Simulation summary

* 4H-SiC (P63mc), Sn on C's site, 4H polytype, hexagonal (h) C site, neutral, averaged over directions: r2SCAN + T-matrix and Boltzmann transport (remark: this method missed its lab check) kL (300 K, defect conc. 1e17 cm⁻³) 422 W/m-K, 300 K lattice thermal conductivity at a defect density of 1E18 cm-3 389 W/m-K, lattice thermal conductivity κl (300 K, 1e19 defects/cm³) 297 W/m-K, lattice thermal conductivity at room temperature for a defect concentration of 1 × 10²⁰ cm⁻³ 145 W/m-K
* corundum-type Ga2O3, tin incorporated on the gallium sublattice (Sn_Ga), q = +1, defect density 1×10²⁰ cm⁻³, without phonon-carrier scattering: r2SCAN + T-matrix and Boltzmann transport (remark: this method missed its lab check on dopants that give free carriers; the defect's scattering is probably a little low) κL (⊥ c, 300 K) 15.4 W/m-K, phonon thermal conductivity parallel to the c-axis at room temperature 16.3 W/m-K
* wurtzite AlN (P63mc), C on N's site, neutral, 1 unpaired electron, averaged over directions: r2SCAN + T-matrix and Boltzmann transport (remark: this method missed its lab check; leaves out scattering by the defect's spin or reorientation) kL (300 K, defect conc. 1e17 cm⁻³) 342 W/m-K, 300 K lattice thermal conductivity at a defect density of 1E18 cm-3 325 W/m-K, lattice thermal conductivity κl (300 K, 1e19 defects/cm³) 252 W/m-K, lattice thermal conductivity at room temperature for a defect concentration of 1 × 10²⁰ cm⁻³ 127 W/m-K, phononic thermal conductivity at room temperature with 1 × 10²¹ defects per cubic centimetre 36.4 W/m-K
* ZnInGaO4 (No. 160), silicon incorporated on the gallium sublattice (Si_Ga), ordered cell, defect charge +1, defect density 1e20 cm⁻³, scattering by free carriers not included: r2SCAN + T-matrix and Boltzmann transport (remark: this method missed its lab check on dopants that give free carriers; the defect's scattering is probably a little low; the real, disordered material conducts heat much less well) κL (⊥ c, 300 K) 25.7 W/m-K, phonon thermal conductivity parallel to the c-axis at room temperature 19.0 W/m-K